Simulation summary

According to PBEsol, the (110) tetragonal VCr2Mn3 surface in P4/mmm, no. 123 (9.9 Å slab) has an electronic DOS in a window of about ±0.2 eV centered on the Fermi energy of 1.101 states/eV per atom.
According to LDA, the (100) tetragonal BaMgCu surface in P4/nmm, no. 129 (8.7 Å slab) has an electronic DOS in a window of about ±0.2 eV centered on the Fermi energy of 0.723 states/eV per atom.
According to PBEsol, the (010) surface of TaRh6Pt5 in Cmmm (5.8 Å film) has an electronic DOS in a window of about ±0.2 eV centered on the Fermi energy of 1.473 states/eV per atom.
At the rVV10 level, CaNiAsN in P4/nmm shows an electronic DOS in a window of about ±0.2 eV centered on the Fermi energy of 0.436 states/eV per atom.
According to r²SCAN, the (10-10) hexagonal HfNi3Ge2 surface in P6_3/mmc, no. 194 (3.5 Å slab) has an electronic DOS in a window of about ±0.2 eV centered on the Fermi energy of 0.915 states/eV per atom.
According to MVS, tetragonal ScAg4 in I4/m, no. 87 has an electronic DOS in a window of about ±0.2 eV centered on the Fermi energy of 0.363 states/eV per atom.
According to PBEsol+SOC, the (100) tetragonal UNi2P2 surface in I4/mmm, no. 139 (5.6 Å slab) (remark: doubtful) has an electronic DOS in a window of about ±0.2 eV centered on the Fermi energy of 1.464 states/eV per atom, a largest on-site spin moment of 2.003 Bohr magnetons and a largest magnitude of the atomic orbital moment μL of 2.254 Bohr magnetons.
According to BEEF-vdW, the (100) tetragonal Hf3Si2 surface in P4/mbm, no. 127 (14.0 Å slab) has an electronic DOS in a window of about ±0.2 eV centered on the Fermi energy of 0.827 states/eV per atom.